| crystal | symmetry | case | functional | remark | result |
|---|---|---|---|---|---|
| AlSb | F-43m | Au on Al's site at the Al core of the 30° Shockley partial, Burgers vector 1/6⟨112⟩, line along ⟨110⟩, glide plane (111), core structure: glide set, with its core atoms paired along the line, one defect per 17.5 Å of line | r²SCAN | - | shortest interatomic distance to Au at the core in charge state 0 2.53 Å; Löwdin charge on Au at the dislocation core in charge state 0 0.56 e; core-centre distance of the minimum-energy site, charge 0 0.6 Å; excess Voronoi volume of its most stable site in the clean dislocation core, for charge state 0 -2.9 % |
| an extra Au atom in fluorosilicate glass (SiOF) with 7% F | - | charge +2, mean over cells' lowest sites | r²SCAN | this method missed its lab check; the glass is a bond-switching model | d_min(Au–X), X = any neighbouring atom 2.14 Å |
| interstitial Au in amorphous Si2N2O | - | charge state q = +1, lowest-energy site per supercell, averaged over supercells | r²SCAN | this method missed its lab check; a learned potential made the glass | d_min(Au–X), X = any neighbouring atom 2.06 Å |
| GaAs | F-43m | Au on Ga's site at the Ga core of the perfect 60° dislocation, Burgers vector 1/2⟨110⟩, line along ⟨110⟩, glide plane (111), core structure: glide set, with a 5/7 ring and a single period, one defect per 16.0 Å of line | r²SCAN | - | nearest-neighbour distance of Au in the bulk, charge state -1 2.49 Å; Lowdin charge of Au, bulk defect in charge state -1 0.67 e; Hirshfeld magnetic moment of Au in the bulk in charge state -1 0.20 μ_B |